Computed values

1. CuLaSc₂ [P4mm]: r2SCAN resistivity times mean free path, ρλ (in the basal plane) 14.45 10⁻¹⁶ Ω m², resistivity times mean free path, ρλ (along c) 64.17 10⁻¹⁶ Ω m²
2. InAg₂Zr [P4mm]: r2SCAN resistivity times mean free path, ρλ (in the basal plane) 12.67 10⁻¹⁶ Ω m², resistivity times mean free path, ρλ (along c) 12.20 10⁻¹⁶ Ω m²